monoclinic CoCr2Se4 (C2/m) (+3% biaxial strain in the (001) plane) was studied in vdW-DF-C09, where its density of states within about 0.2 eV of the Fermi level equals 0.424 states/eV per atom, its spin polarisation near the Fermi level equals 67.00 % and its largest spin moment on one atom equals 3.095 μB.
Within SevenNet-0 (machine-learned potential), tetragonal NbNi8 (I4/mmm) is found to have an elastic constant C44 of 96.24 GPa, a Poisson's ratio (Hill average) of 0.342, a longitudinal speed of sound in a polycrystal of 5.801 km/s, a transverse speed of sound in a polycrystal of 2.844 km/s and an elastic Debye temperature of 422.3 K.
Within MACE-MPA-0 (machine-learned potential), orthorhombic WMo2CrC4 (Imm2) (Imm2 order with 44% unlike pairs) is found to have an energy relative to the Amm2 order of -0.075 meV/atom.
Within rev-vdW-DF2, SbNSe (P21/c) (+1% biaxial strain in the (001) plane) is found to have a longest distance from N to its first shell of neighbours of 1.113 Å and a strain normal to the (001) plane of -0.639 %.